First-principles data

Task: estimate the r2SCAN result for an In atom (bonded to 5 O; 3.29 Å from the defect) at an O vacancy holding two H (charge 0; as two H on metals; the missing O was bonded to 1 In, 1 Ga and 1 Zn; nearest metals Zn at 2.6 Å, In at 2.6 Å, Ga at 2.7 Å, Zn at 2.9 Å and Zn at 3.2 Å) in low-density a-InGaZnO4 (ρ = 5.53 g/cm³) (remark: not checked against measurements; a learned potential made the glass; with the core hole its sign may differ).
Answer: In 1s XPS binding energy shift (initial-state approximation) referenced to the mean of all In sites in the defect-free film -0.39 eV and initial-state In 1s core-level binding energy shift relative to the same atom in the defect-free structure -0.12 eV